First-principles data

vdW-DF-cx gives TiWRu₃Co₂Ni (#24) (under an applied pressure of 2 GPa) a density of states within about 0.4 eV of the Fermi level of 1.001 states/eV per atom.

PET-OMat-S (machine-learned potential) predicts that GaAl₃B₂N₆ (#156) has a shear modulus (Hill average) of 101.5 GPa, a Young's modulus (Hill average) of 263.4 GPa, an elastic constant C11 of 333.6 GPa, an elastic constant C12 of 181.1 GPa, an elastic constant C13 of 99.22 GPa and an elastic constant C33 of 534.6 GPa.

PET-OMat-S (machine-learned potential) predicts that LaFeIrSi₂ (#22) (F222 ordered phase) has a transverse speed of sound in a polycrystal of 3.151 km/s and an elastic Debye temperature of 403.1 K.

Measurements on PbCO3 (Pnma) at ambient pressure find a band gap of 4.4 eV. DFT-HSE06 gives lead carbonate (#59) (under an applied pressure of 8 GPa) a calculated band gap of 5.0 eV.

SevenNet-0 (machine-learned potential) gives PdPt2Al4 (C2/m) a lowest optical phonon at the zone centre (negative if imaginary) of 57.42 cm⁻¹.

DFT-PBEsol gives CdFeC2O6 (R-3) (spins alternating (10-11) planes) a largest spin moment on one atom of 3.437 μB.

Experimentally, HfS2 (P-3m1) has a band gap of 1.96 eV (indirect). rev-vdW-DF2 gives hafnium disulfide (#166) a calculated band gap of 0.9 eV.

DFT-PBEsol gives KRb₅Cu₂Br₄ (#12) a shear modulus (Hill average) of 5.97 GPa, a Young's modulus (Hill average) of 15.33 GPa, a Poisson's ratio (Hill average) of 0.284, a longitudinal speed of sound in a polycrystal of 2.494 km/s and a transverse speed of sound in a polycrystal of 1.370 km/s.

DFT-r2SCAN gives ZrMo₂SiC₄ (#156) (biaxial ε∥ = +0.5%, (11-20) plane) a density of states within about 0.2 eV of the Fermi level of 0.323 states/eV per atom, an energy relative to the unstrained cell of 0.552 meV/atom and a mean in-plane stress, positive in tension of 1.441 GPa.

DFT-PBEsol predicts that Mg₄Ag₂Au₄InHg (#10) has a volume of 18 Å³ per atom.

DFT-PBEsol gives Cu₃Mg (#221) (using the Cu₃Ag cell parameters) a bulk modulus of 116 GPa.

N12 gives Li3NpS4 (Fmmm) a magnetic moment of 0.2 μB per atom.